crystal; space group; case; functional; lowest q = 0 optical phonon frequency ν_opt (minus sign if imaginary) [1/cm]
NbZrN2; P-6m2, No. 187; under uniaxial strain of +4.5% in the [11-20] direction, other dimensions fixed; PET-OMat-S (machine-learned potential); 130.7
ordered InP0.5As0.5; R3m, No. 160; -; r2SCAN+D4; 48.44
HfSi7C8; P3m1, No. 156; -; PET-OMat-S (machine-learned potential); -71.82
1T-HfSe2; -; -; DFT-LDA; 97.63
anti-K2NiF4-type Ca4Sb2O; -; -; PET-OMat-S (machine-learned potential); 59.31
InGa3Se3S; P3m1; at 2 GPa; PBE+D3(BJ); 30.88
TaNaS3; R3c, No. 161; -; vdW-DF-cx; -43.68
ordered Ga0.25Al0.75As; Amm2, No. 38; uniaxial strain ε = -3% along [100]; GGA-PBEsol; 59.62
Sb2WO6; Aea2, No. 41; -; PET-OMAD-S (machine-learned potential); 41.12
MoWS3Te; P3m1, No. 156; (0001) plane strained biaxially by -1.5%; PET-OMat-S+D3(BJ) (machine-learned potential); 28.41
Sn2GeSi; P-4m2; -1% biaxial strain in the (001) plane; GGA-PBEsol; 57.89
Bi2Ag3SbS6; P-3m1, No. 164; -; DFT-LDA; -36.25